First-principles data

| compound | case | theory | remark | result |
|---|---|---|---|---|
| N on O's site near the interface of amorphous HfO2 on amorphous In3GaZn2O8 | 2.6 Å into the amorphous In3GaZn2O8 from interface 1 | r²SCAN | one site in one model; a metastable level in HSE06; the glass itself may hold the carrier; includes a wider rearrangement of the stack; the same calculation in HSE06 missed its lab check | (+2/+1) charge transition level above the VBM of amorphous In<sub>3</sub>GaZn<sub>2</sub>O<sub>8</sub> 0.73 eV; (+1/0) charge transition level above the VBM of amorphous In<sub>3</sub>GaZn<sub>2</sub>O<sub>8</sub> 0.56 eV |
| N on O's site near the interface of amorphous Al2O3 on amorphous In3GaZn2O8 | 2.4 Å into the amorphous In3GaZn2O8 from interface 1 | HSE | one site in one model; the glass itself may hold the carrier; includes a wider rearrangement of the stack; its depth differs with its charge; this method missed its lab check | (+5/0) charge transition level above the VBM of amorphous In<sub>3</sub>GaZn<sub>2</sub>O<sub>8</sub> 1.87 eV |